r²SCAN gives an In atom (bonded to 6 O; 2.85 Å from the defect) at interstitial H (charge -1; as a hydroxyl; nearest metals Zn at 2.5 Å, In at 2.7 Å, Ga at 2.8 Å, In at 2.8 Å and In at 3.0 Å) in amorphous multicomponent oxide with In, Ga and Zn cations in a mole ratio of 1:3:2 (remark: not checked against measurements; a learned potential made the glass; metals trap two of the electrons, and in HSE06 such forms are almost never as stable as charge +1; includes a lasting rearrangement of the glass; without the cell's charged background, about 0.2 eV higher per unit of positive charge; with the core hole its sign may differ) an initial-state In 1s core-level binding energy shift relative to the In average in the defect-free film of 0.13 eV and an initial-state ΔBE(In 1s) vs. the same atom without the defect of 0.19 eV.